Crystal & System & Functional & Remark & Desorption energy (E$_{des}$) of the etch product [eV] \\
\hline
amorphous-phase Al$_2$O$_3$, θ(F) = 7.2 nm⁻² & reaction Al(NH3)* + 3 F* → Al vacancy + AlF3(NH3)(g) at a top Al atom (originally bonded to 2 O and 2 F), surface area of 1.11 nm² per cell & HSE06-D3(BJ)//r2SCAN+rVV10 & not checked against measurements; a state may be metastable; one patch of a glass that a learned potential made; the surface is metastable, as it has a lower form & 2.64 \\
HfF$_4$(100) facet & reaction Hf(Me2amd)* + 3 F* → Hf vacancy + HfF3(Me2amd)(g) (Me2amd = N,N'-dimethylacetamidinate) at a top Hf atom (originally bonded to 6 F), surface area of 1.52 nm² per cell & rev-vdW-DF2//r2SCAN+rVV10 & not checked against measurements & 3.24 \\